| Compound | Space group | Case | Functional | Result |
|---|---|---|---|---|
| C14 Mg2Y (10-10) surface | - | 5.2 Å thick layer | GGA-PBEsol | surface energy 1.0 J/m² |
| Li6Cl5Br | P2/m | neutral Li vacancy (V_{Li}) (site 4 of 4), 24-atom supercell, referenced to the pure elements | LDA | formation enthalpy 4.6 eV |